Computed values

SrCaLaSbO6 [Pc]
functional: DFT (r2SCAN)
elastic constant C46: 5.8 GPa

C6H15BrN3NaO3 [P31c]
functional: r2SCAN+rVV10 and r2SCAN
elastic constant C11: 45.1 GPa
elastic constant C12: 16.7 GPa
elastic constant C13: 13.9 GPa
elastic constant C33: 33.0 GPa
elastic constant C44: 10.9 GPa
elastic constant C15: -2.7 GPa

Cd1 Mg1 S1 Se1 [#156]
functional: r2SCAN+rVV10 and r2SCAN
elastic constant C11: 79.1 GPa
elastic constant C12: 47.1 GPa
elastic constant C13: 40.4 GPa
elastic constant C33: 88.3 GPa
elastic constant C44: 14.5 GPa
elastic constant C14: -1.0 GPa

La1 Nb1 O6 Ti1 [#5]
functional: DFT (r2SCAN)
elastic constant C44: 72.3 GPa
elastic constant C55: 72.6 GPa
elastic constant C66: 36.4 GPa
elastic constant C15: -32.5 GPa
elastic constant C25: -20.9 GPa
elastic constant C35: -46.5 GPa

H7 La1 Mg2 [#92]
functional: DFT (r2SCAN)
elastic constant C11: 129 GPa
elastic constant C12: 44.4 GPa
elastic constant C13: 35.0 GPa
elastic constant C33: 122 GPa
elastic constant C44: 44.6 GPa
elastic constant C66: 65.5 GPa

LiMgAlH6 [P321]
functional: DFT (r2SCAN)
elastic constant C11: 99.4 GPa
elastic constant C12: 23.0 GPa
elastic constant C13: 25.6 GPa
elastic constant C33: 82.4 GPa
elastic constant C44: 34.4 GPa
elastic constant C14: 2.2 GPa

potassium pentavanadate [#157]
functional: DFT (r2SCAN)
elastic constant C11: 139 GPa
elastic constant C12: 74.8 GPa
elastic constant C13: 22.8 GPa
elastic constant C33: 26.7 GPa
elastic constant C44: 13.9 GPa
elastic constant C15: 0.4 GPa

digallium tritelluride [#9]
functional: r2SCAN+rVV10 and r2SCAN
elastic constant C44: 17.0 GPa
elastic constant C55: 18.0 GPa
elastic constant C66: 22.4 GPa
elastic constant C15: 6.7 GPa
elastic constant C25: -6.8 GPa
elastic constant C35: -1.8 GPa

KCu2VS4 [Ama2]
functional: DFT (r2SCAN)
elastic constant C11: 42.0 GPa
elastic constant C12: 15.0 GPa
elastic constant C13: 11.1 GPa
elastic constant C22: 35.8 GPa
elastic constant C23: 14.6 GPa
elastic constant C33: 91.6 GPa

magnesium hafnate [#161]
functional: DFT (r2SCAN)
elastic constant C11: 315 GPa
elastic constant C12: 125 GPa
elastic constant C13: 101 GPa
elastic constant C33: 273 GPa
elastic constant C44: 102 GPa
elastic constant C14: 4.6 GPa

As3 Ge2 Mg2 P1 [#5]
functional: DFT (r2SCAN)
elastic constant C46: 3.1 GPa

Bi2 Ca1 Mn1 O6 [#146]
functional: r2SCAN+U and HSE06
elastic constant C11: 171 GPa
elastic constant C12: 129 GPa
elastic constant C13: 55.5 GPa
elastic constant C33: 122 GPa
elastic constant C44: 37.2 GPa
elastic constant C14: -12.7 GPa

Hf2Ni2InBi [I-42d]
functional: DFT (r2SCAN)
elastic constant C11: 241 GPa
elastic constant C12: 71.5 GPa
elastic constant C13: 70.2 GPa
elastic constant C33: 236 GPa
elastic constant C44: 69.1 GPa
elastic constant C66: 69.2 GPa

gallium niobate [#30]
functional: DFT (r2SCAN)
elastic constant C11: 352 GPa
elastic constant C12: 166 GPa
elastic constant C13: 109 GPa
elastic constant C22: 347 GPa
elastic constant C23: 161 GPa
elastic constant C33: 268 GPa

Sb2 Se1 Te2 [#160]
functional: r2SCAN+rVV10 and r2SCAN
elastic constant C11: 79.8 GPa
elastic constant C12: 24.3 GPa
elastic constant C13: 19.8 GPa
elastic constant C33: 35.0 GPa
elastic constant C44: 21.5 GPa
elastic constant C14: -10.8 GPa

Ba1 Ge1 Se4 Zn1 [#40]
functional: r2SCAN+rVV10 and r2SCAN
elastic constant C11: 49.9 GPa
elastic constant C12: 19.7 GPa
elastic constant C13: 17.5 GPa
elastic constant C22: 50.9 GPa
elastic constant C23: 19.1 GPa
elastic constant C33: 75.9 GPa

Mo1 O6 Te1 Zn1 [#18]
functional: r2SCAN+rVV10 and r2SCAN
elastic constant C44: 19.9 GPa
elastic constant C55: 21.9 GPa
elastic constant C66: 51.1 GPa

indium sulphide [#44]
functional: r2SCAN+rVV10 and r2SCAN
elastic constant C44: 20.3 GPa
elastic constant C55: 23.6 GPa
elastic constant C66: 5.7 GPa

SrCuIrO6 [C2]
functional: r2SCAN and HSE06
elastic constant C44: 27.6 GPa
elastic constant C55: 38.0 GPa
elastic constant C66: 33.9 GPa
elastic constant C15: 13.0 GPa
elastic constant C25: -20.6 GPa
elastic constant C35: 2.1 GPa

O7 Se1 Te2 [#31]
functional: r2SCAN+rVV10 and r2SCAN
elastic constant C11: 62.0 GPa
elastic constant C12: 36.1 GPa
elastic constant C13: 20.7 GPa
elastic constant C22: 53.7 GPa
elastic constant C23: 19.9 GPa
elastic constant C33: 50.2 GPa

Na10 Sn12 Sr1 [#217]
functional: DFT (r2SCAN)
elastic constant C11: 34.2 GPa
elastic constant C12: 17.8 GPa
elastic constant C44: 16.3 GPa

Zn3TeO6 [R3]
functional: DFT (r2SCAN)
elastic constant C15: -6.0 GPa

defect chalcopyrite zinc indium telluride
functional: r2SCAN+rVV10 and r2SCAN
elastic constant C16: 0.3 GPa

Fe2O3 [Pna21]
functional: r2SCAN+U and HSE06
elastic constant C11: 305 GPa
elastic constant C12: 141 GPa
elastic constant C13: 141 GPa
elastic constant C22: 257 GPa
elastic constant C23: 144 GPa
elastic constant C33: 264 GPa